amorphous SiO2 of low density, one Xe atom, at one cell's bottleneck, in a ring of 8 Si and 8 O atoms, centred 2.7 Å from the nearest atom of the undisturbed glass, closest contact Xe to O 3.03 Å / r2SCAN+rVV10 (remark: not checked against measurements; the glass is a bond-switching model) / energy barrier for permeation from the gas phase to the highest saddle point on the most favourable path through the glass: 0.40 eV / diffusion barrier (highest point on the lowest-barrier path through the glass, relative to the lowest-energy site): 0.80 eV / ZPE-corrected minus uncorrected permeation barrier: 0.01 eV